Simulation summary

crystal	symmetry	case	theory	remark	result
HfMoSi	P6̄2m	-	PBEsol	-	average volume per atom 16 Å³/atom
AgAu₃Sb	C2/c	-	PBEsol	-	calculated band gap E_g 0.0 eV
BiO₆Ru₂Sc	R3	Sc-site Al (Al_Sc), 1 in 4	BLYP	doubtful: the average over energy may be far from the value at the Fermi level itself, and can even change the other way	density of states within about 0.4 eV of the Fermi energy 0.651 states/eV per atom
C₃SiW₄	P6₃/mmc	-	PBEsol	-	bulk elastic modulus 284 GPa
HfNiZn₁₁	P1̄	neutral C interstitial (Cᵢ), 26-atom cell, from the pure elements	PBEsol	-	E_f 1.7 eV
Br₂Cl₄PtTl₂ (101) surface	I4/mmm	17.1 Å film	PBEsol	-	calculated E_g^dir 1.337 eV
LaNi₂ScSn₂ (101̄0) surface	P3̄m1	15.3 Å film	PET-OMAD-S (machine-learned potential)	-	E_surf 1.5 J/m²
CaCu₂Mg₅ (100) surface	Immm	10.2 Å film	r2SCAN+rVV10	doubtful	density of states within about 0.2 eV of the Fermi energy 0.604 states/eV per atom
AuCu₄La	F4̄3m	Au-site Pt (Pt_Au), 1 in 4	v2-sregTM	-	density of states within about 0.4 eV of the Fermi energy 0.478 states/eV per atom
Ta₁₂V	R3̄m	-	r²SCAN	-	lattice parameter a 5.397 Å; c-axis length 28.08 Å
Ga₄Pt₃SnSr₂	P4̄m2	neutral Ga vacancy defect (Vac_Ga) (site 1 of 3), 30-atom cell, from the pure elements	PBEsol	-	E_f 1.9 eV
Ag₄Ca₃Pd₄Sr	Pmm2	-	PBEsol	-	average volume per atom 20 Å³/atom
Ru2CoCu4Al	R3m	Pb substituting for Al, 1 in 4	r2SCAN+rVV10	-	density of states within about 0.4 eV of the Fermi energy 0.539 states/eV per atom; spin polarization around the Fermi energy -7.19 %; net spin magnetization integrated over the cell 13.86 Bohr magnetons; largest local magnetic moment (spin contribution) 2.135 Bohr magnetons
Ca₂IrLaSr	P4/mmm	neutral Ca on the Sr site (Ca_Sr), 30-atom cell, from the pure elements	vdW-DF	doubtful: it includes the strain energy of another functional's geometry	E_f 0.1 eV
Rh₂Ti₂Y	I4/mmm	-	PET-OMAD-S (machine-learned potential)	-	G_Hill 29.19 GPa; VRH Young's modulus 81.31 GPa; C11 159.6 GPa; C12 113.6 GPa; C13 111.8 GPa; C33 147.7 GPa
TaSn2S2Se4	P3m1	neutral Se-on-S antisite (next to 3 Sn), 36-atom cell, from the pure elements	HSE06+D3(BJ)	doubtful: it includes the strain energy of another functional's geometry	E_f 0.2 eV